DFT results

Task: estimate the r2SCAN+rVV10 result for Pt/TiN(100) (single adatom, bare surface) (not reacted with the substrate) (remark: this method missed its lab check).
Answer: binding energy against the free atom (positive if bound) 4.30 eV

Task: estimate the ωB97M-V/SMD//B3LYP-D4 result for the aqueous cleavage of the Si-N bond of Si(NH2)2(OH)-NHSiH3 (a cluster model of silicon nitride) by H2O2 (keeping its O-O bond) (associative pathway, 3 additional explicit waters, etchant concentration 1 mol/L) (remark: this method missed its lab check; ωB97M-V's Si-N barriers are far below those from measured etch rates).
Answer: gas-phase electronic part of the Gibbs energy barrier at 25 °C -38.7 kJ/mol, continuum solvation part of the Gibbs energy barrier at 25 °C 43.4 kJ/mol, zero-point part of the Gibbs energy barrier at 25 °C 7.7 kJ/mol, thermal enthalpy part of the Gibbs energy barrier at 25 °C -0.9 kJ/mol and entropic (-TΔS) part of the Gibbs energy barrier at 25 °C 52.0 kJ/mol